{"formula": "gas-phase abstraction Ru(EtCp)2 + F → Ru(cyclo[C(CHCH3)CHCHCHCH])(EtCp) + HF", "xc": "r²SCAN-D4//ωB97X-D3(BJ)", "remark": "the same calculation in ωB97M-V missed its lab check on activation energies", "activation enthalpy ΔH‡ at 298 K for the doublet pathway from isolated reactants [kJ mol⁻¹]": -171.4}
{"formula": "gas-phase reaction Ru(C2H5)Cp(CO)2 + Si(CH3)(OSiH3)3 → Ru(CH3)Cp(CO)2 + Si(OSiH3)3(CH2CH3)", "case": "second reactant: a molecular model of a methyl; surface modeled: a low-k organosilicate", "xc": "PW6B95-D3(BJ)//ωB97X-D3(BJ)", "remark": "not checked against measurements; part of the path wasn't followed, so the barrier may be higher", "298 K activation enthalpy for the singlet channel measured from the separated-reactant asymptote [kJ mol⁻¹]": 274.4}
{"formula": "the gas-phase protolysis BCl(CH3)2 + HCl → BCl2CH3 + CH4", "xc": "PW6B95-D3(BJ)//ωB97X-D3(BJ)", "remark": "the same calculation in ωB97M-V missed its lab check on activation energies", "298 K activation enthalpy for the singlet channel measured from the separated-reactant asymptote [kJ mol⁻¹]": 100.5}
{"formula": "gas-phase protolysis Rh(EtCp)(chd) + HI → Rh(chd)I + EtCpH", "case": "EtCpH: 1-ethylcyclopentadiene, chd: 1,3-cyclohexadiene", "xc": "r²SCAN-D4//ωB97X-D3(BJ)", "remark": "the same calculation in ωB97M-V missed its lab check on activation energies; the saddle lies below the separated products", "298 K activation enthalpy for the singlet channel measured from the separated-reactant asymptote [kJ mol⁻¹]": 26.5}
{"formula": "protonolysis reaction Hf(NH2)Cl3(g) + NH3(g) → Hf(NH2)2Cl2(g) + HCl(g)", "xc": "PW6B95-D3(BJ)//ωB97X-D3(BJ)", "remark": "the same calculation in ωB97M-V missed its lab check on activation energies; the saddle lies below the separated products", "298 K activation enthalpy for the singlet channel measured from the separated-reactant asymptote [kJ mol⁻¹]": 78.5}
{"formula": "gas-phase oxidative addition CuCp + H2O → CuHCp(OH)", "xc": "ωB97M-V//ωB97X-D3(BJ)", "remark": "this method missed its lab check on activation energies", "298 K activation enthalpy for the singlet channel measured from the separated-reactant asymptote [kJ mol⁻¹]": 96.6}
{"formula": "the gas-phase addition WO2Cl2 + H2S → WO(OH)(SH)Cl2", "xc": "r²SCAN-D4//ωB97X-D3(BJ)", "remark": "not checked against measurements", "298 K activation enthalpy for the singlet channel measured from the separated-reactant asymptote [kJ mol⁻¹]": 48.8}
{"formula": "vapor-phase conversion of CuI into Cu(C2H5)I2 via CH3CH2I oxidative addition", "xc": "r²SCAN-D4//ωB97X-D3(BJ)", "remark": "the same calculation in ωB97M-V missed its lab check on activation energies; backside and radical paths weren't searched", "enthalpy of activation at 298 K (triplet pathway, from separated reactants) [kJ mol⁻¹]": 110.4}
{"formula": "vapor-phase conversion of Mo(CH2CHCHCH2)2 into MoH(CH2CHCHCH2)2(OH) via H2O oxidative addition", "xc": "ωB97M-V//ωB97X-D3(BJ)", "remark": "this method missed its lab check on activation energies", "enthalpy of activation at 298 K (triplet pathway, from separated reactants) [kJ mol⁻¹]": 105.5}
{"formula": "the gas-phase protolysis TiCpCl3 + N2H4 → Ti(NH2NH)Cl3 + CpH", "xc": "ωB97M-V//ωB97X-D3(BJ)", "remark": "this method missed its lab check on activation energies", "298 K activation enthalpy for the singlet channel measured from the separated-reactant asymptote [kJ mol⁻¹]": 95.2}
{"formula": "the gas-phase protolysis MoH2Cp2 + CH3CH(CH3)OH → MoH(CH3CH(CH3)O)Cp2 + H2", "xc": "PW6B95-D3(BJ)//ωB97X-D3(BJ)", "remark": "the same calculation in ωB97M-V missed its lab check on activation energies", "298 K activation enthalpy for the singlet channel measured from the separated-reactant asymptote [kJ mol⁻¹]": 220.2}
{"formula": "protonolysis reaction SiF4(g) + CH3CH(CH3)OH(g) → SiF3OCH(CH3)2(g) + HF(g)", "xc": "CCSD(T)//ωB97X-D3(BJ)", "remark": "the same calculation in ωB97M-V missed its lab check on activation energies", "298 K activation enthalpy for the singlet channel measured from the separated-reactant asymptote [kJ mol⁻¹]": 79.8}
{"formula": "RuF5 + (CH3)2NNH2 → Ru(CH3N(CH3)NH)F4 + HF (protonolysis, gas phase)", "xc": "PW6B95-D3(BJ)//ωB97X-D3(BJ)", "remark": "the same calculation in ωB97M-V missed its lab check on activation energies", "enthalpy change from separated reactants to the quartet-path TS at 298 K [kJ mol⁻¹]": -150.0}
{"formula": "gas-phase oxidative addition Rh(hfac)(CO)2 + N2H4 → Rh(hfac)(NH2)2(CO)2", "case": "hfac: hexafluoroacetylacetonate", "xc": "ωB97M-V//ωB97X-D3(BJ)", "remark": "this method missed its lab check on activation energies; spin-contaminated", "298 K activation enthalpy for the singlet channel measured from the separated-reactant asymptote [kJ mol⁻¹]": 197.4}
{"formula": "protonolysis reaction TiBr2I2(g) + HI(g) → TiBrI3(g) + HBr(g)", "xc": "CCSD(T)//ωB97X-D3(BJ)", "remark": "the same calculation in ωB97M-V missed its lab check on activation energies; its basis overbinds saddles with such heavy atoms, so the barrier is probably too low", "298 K activation enthalpy for the singlet channel measured from the separated-reactant asymptote [kJ mol⁻¹]": 61.0}
{"formula": "the gas-phase protolysis CrO2Cl2 + HI → CrO2ClI + HCl", "xc": "PW6B95-D3(BJ)//ωB97X-D3(BJ)", "remark": "the same calculation in ωB97M-V missed its lab check on activation energies", "298 K activation enthalpy for the singlet channel measured from the separated-reactant asymptote [kJ mol⁻¹]": 69.7}
{"formula": "the gas-phase protolysis W(OH)Cl4 + H2O → W(OH)2Cl3 + HCl", "xc": "CCSD(T)//ωB97X-D3(BJ)", "remark": "the same calculation in ωB97M-V missed its lab check on activation energies; strong spin-orbit coupling is left out; its basis overbinds saddles with such heavy atoms, so the barrier is probably too low", "activation enthalpy ΔH‡ at 298 K for the doublet pathway from isolated reactants [kJ mol⁻¹]": -1.1}
{"formula": "the gas-phase ligand exchange WOF4 + SiH2Cl2 → WH(O)F3 + SiHCl2F", "xc": "PBE0-D3(BJ)//ωB97X-D3(BJ) (ωB97X-V for some structures)", "remark": "not checked against measurements", "298 K activation enthalpy for the singlet channel measured from the separated-reactant asymptote [kJ mol⁻¹]": 71.0}
{"formula": "gas-phase oxidative addition Ir(EtCp)(CO) + SiH2Cl2 → Ir(SiH2Cl)(EtCp)Cl(CO)", "xc": "PW6B95-D3(BJ)//ωB97X-D3(BJ)", "remark": "the same calculation in ωB97M-V missed its lab check on activation energies; a lower saddle may exist; strong spin-orbit coupling is left out", "enthalpy of activation at 298 K (triplet pathway, from separated reactants) [kJ mol⁻¹]": 3.9}
{"formula": "gas-phase reaction CoCp(CO)2 + Si(OH)(OSiH3)3 → Co(OH)(CO)2 + Si(OSiH3)3(cyclo[CHCHCHCHCH])", "case": "second reactant: a molecular model of a lone silanol; surface modeled: silica", "xc": "r²SCAN-D4//ωB97X-D3(BJ)", "remark": "not checked against measurements; the saddle lies below the separated products; another of the model's groups binds in the highest saddle, which may lie too low", "enthalpy of activation at 298 K (triplet pathway, from separated reactants) [kJ mol⁻¹]": 193.8}
{"formula": "vapor-phase ligand metathesis of RuCl4 with SiH(CH3)3 giving RuHCl3 and SiCl(CH3)3", "xc": "ωB97M-V//ωB97X-D3(BJ)", "remark": "not checked against measurements; a ground state's spin is unsure", "298 K activation enthalpy for the singlet channel measured from the separated-reactant asymptote [kJ mol⁻¹]": 24.1}
{"formula": "vapor-phase ligand metathesis of WOCl4 with GeH4 giving WH(O)Cl3 and GeH3Cl", "xc": "PW6B95-D3(BJ)//ωB97X-D3(BJ)", "remark": "not checked against measurements; part of the path wasn't followed, so the barrier may be higher", "298 K activation enthalpy for the singlet channel measured from the separated-reactant asymptote [kJ mol⁻¹]": 86.2}
{"formula": "protonolysis reaction SiH(OCH3)3(g) + H2(g) → SiH2(OCH3)2(g) + CH3OH(g)", "xc": "CCSD(T)//ωB97X-D3(BJ)", "remark": "the same calculation in ωB97M-V missed its lab check on activation energies", "298 K activation enthalpy for the singlet channel measured from the separated-reactant asymptote [kJ mol⁻¹]": 224.6}
{"formula": "the gas-phase ligand exchange SnCl2 + SiH2Cl2 → SnHCl + SiHCl3", "xc": "PW6B95-D3(BJ)//ωB97X-D3(BJ)", "remark": "not checked against measurements; the saddle lies below the separated products", "298 K activation enthalpy for the singlet channel measured from the separated-reactant asymptote [kJ mol⁻¹]": 54.3}
{"formula": "gas-phase abstraction W((CH3)3CN)2(N(CH3)2)2 + OH → W(CH3C(CH2)(CH3)N)((CH3)3CN)(N(CH3)2)2 + H2O", "xc": "PBE0-D3(BJ)//ωB97X-D3(BJ)", "remark": "the same calculation in ωB97M-V missed its lab check on activation energies", "activation enthalpy ΔH‡ at 298 K for the doublet pathway from isolated reactants [kJ mol⁻¹]": -28.8}
{"formula": "the gas-phase ligand exchange SiF(CH3)3 + Al(CH3)3 → Si(CH3)4 + Al(CH3)2F", "xc": "r²SCAN-D4//ωB97X-D3(BJ)", "remark": "not checked against measurements", "298 K activation enthalpy for the singlet channel measured from the separated-reactant asymptote [kJ mol⁻¹]": 60.3}
{"formula": "gas-phase reaction Hf(MeCp)2(CH3)2 + Si(OH)(CH3)(OSiH3)2 → Hf(OSi(CH3)(OSiH3)2)(MeCp)(CH3)2 + MeCpH", "case": "second reactant: a molecular model of a silanol beside a methyl; surface modeled: a low-k organosilicate; MeCpH: 1-methylcyclopentadiene", "xc": "r²SCAN-D4//ωB97X-D3(BJ)", "remark": "not checked against measurements; part of the path wasn't followed, so the barrier may be higher", "298 K activation enthalpy for the singlet channel measured from the separated-reactant asymptote [kJ mol⁻¹]": 35.1}
{"formula": "gas-phase protolysis Pt(CH3)(cod)(OH) + H2O → Pt(cod)(OH)2 + CH4", "case": "cod: 1,5-cyclooctadiene", "xc": "PBE0-D3(BJ)//ωB97X-D3(BJ)", "remark": "the same calculation in ωB97M-V missed its lab check on activation energies", "298 K activation enthalpy for the singlet channel measured from the separated-reactant asymptote [kJ mol⁻¹]": 155.4}
{"formula": "protonolysis reaction Si(OCH3)4(g) + CH3CH2OH(g) → Si(OCH2CH3)(OCH3)3(g) + CH3OH(g)", "xc": "PBE0-D3(BJ)//ωB97X-D3(BJ)", "remark": "the same calculation in ωB97M-V missed its lab check on activation energies", "298 K activation enthalpy for the singlet channel measured from the separated-reactant asymptote [kJ mol⁻¹]": 76.7}
{"formula": "the gas-phase ligand exchange SnH3Cl + AlH3 → SnH4 + AlH2Cl", "xc": "ωB97M-V//ωB97X-D3(BJ)", "remark": "not checked against measurements", "298 K activation enthalpy for the singlet channel measured from the separated-reactant asymptote [kJ mol⁻¹]": -40.0}
{"formula": "vapor-phase conversion of CoCl2 and SiCl3 into CoCl and SiCl4 by an abstraction mechanism", "xc": "CCSD(T)//ωB97X-D3(BJ)", "remark": "the same calculation in ωB97M-V missed its lab check on activation energies; the saddle lies below the separated products; its basis overbinds saddles with such heavy atoms, so the barrier is probably too low", "enthalpy of activation at 298 K (triplet pathway, from separated reactants) [kJ mol⁻¹]": -119.8}
{"formula": "the gas-phase abstraction Co(tmeda)Cl2 + OH → Co(CH3N(CH3)CH2CHN(CH3)CH3)Cl2 + H2O", "case": "tmeda: tetramethylethylenediamine", "xc": "r²SCAN-D4//ωB97X-D3(BJ)", "remark": "the same calculation in ωB97M-V missed its lab check on activation energies; spin-contaminated; part of the path wasn't followed, so the barrier may be higher; a far lower saddle may exist", "enthalpy of activation at 298 K (triplet pathway, from separated reactants) [kJ mol⁻¹]": -26.3}